{"formula": "orthorhombic Re2 Ti1 V9", "sg": "Cmmm", "xc": "optB88-vdW", "density of states within about 0.4 eV of the Fermi level [states/eV per atom]": 1.262}
{"formula": "cubic Ca1 Zn1", "sg": "Pm-3m", "xc": "r²SCAN", "density of states within about 0.4 eV of the Fermi level [states/eV per atom]": 0.628, "highest zone-centre vibration of the computed cell [cm⁻¹]": 179.6}
{"formula": "tetragonal Al1 C1 La1 Ti2", "sg": "P4/mmm", "xc": "r²SCAN", "density of states within about 0.4 eV of the Fermi level [states/eV per atom]": 0.910, "highest zone-centre vibration of the computed cell [cm⁻¹]": 548.6}
{"formula": "hexagonal Ag1 Al1 Y1", "sg": "P-6m2", "xc": "HSE06", "density of states within about 0.4 eV of the Fermi level [states/eV per atom]": 0.431}
{"formula": "cubic Ge3 Ru4 Zr1", "sg": "Im-3m", "xc": "r2SCAN+D3(BJ)", "density of states within about 0.4 eV of the Fermi level [states/eV per atom]": 0.290, "energy of mixing from RuGe and RuZr in the Pm-3m structure [meV/atom]": -46.34}
{"formula": "tetragonal Fe2 Mn2 N1", "sg": "P4/mmm", "xc": "HISS", "density of states within about 0.4 eV of the Fermi level [states/eV per atom]": 0.213, "spin polarisation near the Fermi level [%]": -62.17, "largest spin moment on one atom [μB]": 3.723}
{"formula": "cubic N1 Nb1 Ti3", "sg": "Pm-3m", "xc": "LDA", "density of states within about 0.4 eV of the Fermi level [states/eV per atom]": 0.719}
{"formula": "Sn2Ge3", "sg": "Imm2", "xc": "r²SCAN", "density of states within about 0.4 eV of the Fermi level [states/eV per atom]": 0.079, "highest zone-centre vibration of the computed cell [cm⁻¹]": 254.1}
{"formula": "monoclinic Hf3 In2 Ti5", "sg": "C2", "xc": "LDA", "density of states within about 0.4 eV of the Fermi level [states/eV per atom]": 1.267}
{"formula": "rhombohedral Bi4 Ga2 In5 P3", "sg": "R3m", "xc": "LDA", "density of states within about 0.4 eV of the Fermi level [states/eV per atom]": 0.192}
{"formula": "tetragonal C3 N1 Ru4 Ti4", "sg": "I4mm", "xc": "LDA", "density of states within about 0.4 eV of the Fermi level [states/eV per atom]": 0.549}
{"formula": "hexagonal tantalum digermanide (TaGe2)", "sg": "P6222", "xc": "PBEsol", "density of states within about 0.4 eV of the Fermi level [states/eV per atom]": 0.321}
{"formula": "tetragonal Al3 Rh2 Ti1", "sg": "P4/mmm", "xc": "r²SCAN", "density of states within about 0.4 eV of the Fermi level [states/eV per atom]": 0.439}
{"formula": "Ga4Al2SbAs5", "sg": "C2", "xc": "HISS", "density of states within about 0.4 eV of the Fermi level [states/eV per atom]": 0.271}
{"formula": "tetragonal Ru1 V4 W1", "sg": "P4/mmm", "xc": "r²SCAN", "density of states within about 0.4 eV of the Fermi level [states/eV per atom]": 0.684, "highest zone-centre vibration of the computed cell [cm⁻¹]": 343.9}
{"formula": "tetragonal Cd1 Pb1 Se2", "sg": "P4/mmm", "xc": "PBEsol+SOC", "density of states within about 0.4 eV of the Fermi level [states/eV per atom]": 0.203, "highest zone-centre vibration of the computed cell [cm⁻¹]": 126.1}
{"formula": "Nb4S5Se3", "sg": "P3m1", "xc": "r2SCAN+D3(BJ)", "density of states within about 0.4 eV of the Fermi level [states/eV per atom]": 0.699, "shear modulus (Hill average) [GPa]": 23.31, "Young's modulus (Hill average) [GPa]": 60.64, "elastic constant C11 [GPa]": 170.8, "elastic constant C12 [GPa]": 63.34, "elastic constant C13 [GPa]": 10.13}
{"formula": "triclinic Mo4 Nb1 W1", "sg": "P-1", "xc": "LDA", "density of states within about 0.4 eV of the Fermi level [states/eV per atom]": 0.541}
{"formula": "hexagonal Ni6 Si4 Ta1", "sg": "P-6m2", "xc": "r2SCAN+rVV10", "density of states within about 0.4 eV of the Fermi level [states/eV per atom]": 0.443}
{"formula": "orthorhombic Ag3 Co1 Pd2 Sc3 Zn3", "sg": "Imm2", "xc": "r2SCAN+rVV10", "density of states within about 0.4 eV of the Fermi level [states/eV per atom]": 0.499, "spin polarisation near the Fermi level [%]": 0.74, "largest spin moment on one atom [μB]": 1.675}
{"formula": "orthorhombic Co3 Ge4 La2 Mn1", "sg": "C222", "xc": "PBEsol", "remark": "doubtful", "density of states within about 0.4 eV of the Fermi level [states/eV per atom]": 0.759, "spin polarisation near the Fermi level [%]": -14.20, "shear modulus (Hill average) [GPa]": 61.88, "Young's modulus (Hill average) [GPa]": 157.0, "highest zone-centre vibration of the computed cell [cm⁻¹]": 299.6, "largest spin moment on one atom [μB]": 1.796}
{"formula": "orthorhombic La4 Mg1 N4 Zn1", "sg": "Cmmm", "xc": "HSE06", "density of states within about 0.4 eV of the Fermi level [states/eV per atom]": 0.259, "shear modulus (Hill average) [GPa]": 62.85, "Young's modulus (Hill average) [GPa]": 155.9, "highest zone-centre vibration of the computed cell [cm⁻¹]": 455.4, "Poisson's ratio (Hill average)": 0.240, "longitudinal speed of sound in a polycrystal [km/s]": 5.422}
{"formula": "monoclinic arsenic (As)", "sg": "C2/m", "xc": "r2SCAN+D4", "density of states within about 0.4 eV of the Fermi level [states/eV per atom]": 0.105}
{"formula": "GaSb", "sg": "C2/m", "xc": "PBEsol", "density of states within about 0.4 eV of the Fermi level [states/eV per atom]": 0.069}
{"formula": "rhombohedral N3 Ru1 W2", "sg": "R32", "xc": "OFR2", "density of states within about 0.4 eV of the Fermi level [states/eV per atom]": 0.513}
{"formula": "monoclinic Al3 Ba1 Cu6 Sr2", "sg": "C2/m", "xc": "r2SCAN+D3(BJ)-ATM", "remark": "doubtful: the k-mesh, or the interpolation on it, may be too coarse", "density of states within about 0.4 eV of the Fermi level [states/eV per atom]": 0.514}
{"formula": "monoclinic Nb1 Pt3 Ru6 Ta2", "sg": "C2/m", "case": "P = 2 GPa", "xc": "HSE06", "density of states within about 0.4 eV of the Fermi level [states/eV per atom]": 0.469}
{"formula": "Sc6Sn2SiTe3", "sg": "C2/m", "xc": "vdW-DF3-opt2", "density of states within about 0.4 eV of the Fermi level [states/eV per atom]": 0.316}
{"formula": "orthorhombic Nb6 Ti2 Zr1", "sg": "Fmmm", "xc": "vdW-DF3-opt2", "density of states within about 0.4 eV of the Fermi level [states/eV per atom]": 1.525, "energy of mixing from TiNb2 and ZrNb2 in the I4/mmm structure [meV/atom]": 14.57}
{"formula": "Ba2ZnCdSn2", "sg": "C2/m", "xc": "HSE06", "density of states within about 0.4 eV of the Fermi level [states/eV per atom]": 0.222}
{"formula": "B1-molybdenum mononitride", "sg": "Fm-3m", "xc": "HSE06", "density of states within about 0.4 eV of the Fermi level [states/eV per atom]": 0.666, "highest zone-centre vibration of the computed cell [cm⁻¹]": 400.4}
{"formula": "trigonal Cu8 Ni1 Ru3", "sg": "P-3m1", "case": "keeping the Co3NiCu8 lattice", "xc": "WC", "density of states within about 0.4 eV of the Fermi level [states/eV per atom]": 0.670}